Hf2N (I4_1/amd, tetragonal) (+0.8% uniaxial strain along [110]) was studied in DFT (r2SCAN), where its density of states within about 0.2 eV of the Fermi level equals 0.407 states/eV per atom, its energy relative to the unstrained cell equals 0.675 meV/atom and its uniaxial stress, positive in tension equals 1.821 GPa.

Fr2KScCl6 (Fm-3m, cubic) was studied in AK13, where its mean electronic relative permittivity equals 2.378, its onset of strong absorption (10 per μm) equals 4.943 eV, its reflectance at 589 nm equals 5.480 %, its refractive index at 589 nm equals 1.611, its extinction coefficient at 589 nm equals 0.000 and its refractive index at 193 nm equals 1.432.

Within r2SCAN+D3(BJ), VSCl (C2/m, monoclinic) is found to have a shortest distance from S to its first shell of neighbours of 2.271 Å and a longest distance from S to its first shell of neighbours of 2.275 Å.

ordered Hg0.5Zn0.5Te (P6_3mc, hexagonal) was studied in hybrid DFT (HSE06), where its theoretical smallest direct gap equals 0.596 eV.

Ta4RhSi (I422, tetragonal) was studied in DFT (r2SCAN) (remark: without LO-TO splitting), where its top optical phonon equals 401 cm-1.

Within WC, ScPt2Cd (P4/mmm, tetragonal) is found to have a density of states within about 0.2 eV of the Fermi level of 0.288 states/eV per atom and a mean Fermi velocity of 7.561 10⁵ m/s.

K2MgZrSe3S (C2/m, monoclinic) (C2/m order with 44% unlike pairs) was studied in DFT (r2SCAN), where its theoretical band gap equals 1.18 eV.

Within WC, ZrAgGa (P-62m) (remark: doubtful: it includes the strain energy of another functional's geometry) is found to have an energy of formation of -0.28 eV/atom.

Within MACE-MPA-0 (machine-learned potential), CdSnS2 (Amm2, orthorhombic) (remark: doubtful: it includes the strain energy of another functional's geometry) is found to have an energy of formation of -0.37 eV/atom.

Within DFT (r2SCAN), La2NiPdZn (Imm2, orthorhombic) is found to have a volume of 21.7 Å³/atom.

β-tetrathiafulvalene (C6H4S4) (at 0.5 GPa) was studied in r2SCAN+rVV10, where its theoretical band gap equals 1.74 eV.

Within EAM (force field), Pt5Ti2Al7 (Cmmm, orthorhombic) (remark: doubtful: it relaxed to a cell whose proportions differ from the given one's by over 8%) is found to have a shear modulus (Hill average) of 41.91 GPa, a Young's modulus (Hill average) of 115.2 GPa, a Poisson's ratio (Hill average) of 0.374, a longitudinal speed of sound in a polycrystal of 4.666 km/s, a transverse speed of sound in a polycrystal of 2.093 km/s and an elastic Debye temperature of 281.2 K.

Rh5Ge (C2/m, monoclinic) was studied in rSCAN, where its density of states within about 0.2 eV of the Fermi level equals 1.131 states/eV per atom.

Cr3Si-type V3Pt (+2% biaxial strain in the (001) plane) was studied in MEAM (force field), where its energy relative to the unstrained cell equals 10.34 meV/atom and its mean in-plane stress, positive in tension equals 5.727 GPa.

Within DFT (r2SCAN), TiW3CN3 (P3m1, trigonal) is found to have a volume of 10.2 Å³/atom.

Within mBJ, Li2O (Pnma, orthorhombic) (+0.75% uniaxial strain along [001]) (remark: doubtful: the differences between the cells may be largely numerical noise or rounding) is found to have a mean electron mass of 0.79 m_e.

YScAu2Cd2 (P4/mmm, tetragonal) (+3% biaxial strain in the (110) plane) was studied in AM05, where its density of states within about 0.2 eV of the Fermi level equals 0.528 states/eV per atom.

BaSrMnZn2As2O2 (I4mm) (-0.5% biaxial strain in the (001) plane) was studied in DFT (PBEsol), where its net moment equals 0.50 μB/atom.

Ti3Pt4Bi4 (I-42m, tetragonal) was studied in DFT (LDA) (remark: doubtful: the gap is so narrow that the bands may be inverted), where its mean electron mass equals 0.39 m_e.

KLaSiSe2S2 (P2_1, monoclinic) was studied in mBJ, where its theoretical smallest direct gap equals 2.826 eV.

CuClI (P-1, triclinic) was studied in PBEsol+D3(BJ), where its density of states within about 0.2 eV of the Fermi level equals 0.590 states/eV per atom.

Within hybrid DFT (HSE06), Co2NiPtAl4 (Pmm2, orthorhombic) is found to have a net moment of 0.27 μB/atom.

HfSn3SSe7 (P3m1, trigonal) was studied in SevenNet-l3i5+D3(BJ) (machine-learned potential), where its elastic constant C44 equals 9.52 GPa and its Poisson's ratio (Hill average) equals 0.273.

8H-SiC (+5.4% shear strain between [11-20] and [1-100]) was studied in evGW0@r2SCAN, where its theoretical band gap equals 2.14 eV. Experimentally, unstrained SiC (8H, P63mc) has a band gap of 2.86 eV (indirect, exciton gap).